Simulation summary

crystal, space group, case, theory, calculated energy band gap [eV]
MgHgO₂, P3m1, -, PBEsol0, 1.6
LaYBr₆, P6̄, -, HSE06, 4.3
LaGdPt2Bi2, P-4m2, 1 + 1 superlattice, HSEsol, 0.0
germanium monoselenide, -, "nanosheet, parallel-stacked bilayer, Ge on top of Se", LDA, 1.5